| formula | case | theory | EA − EV [eV] | deepest defect level measured from the nearest band edge [eV] |
|---|---|---|---|---|
| B2 thallium chloride | S_Cl defect | r2SCAN+rVV10, against HSE06's band edges | 0.88 | 0.88 |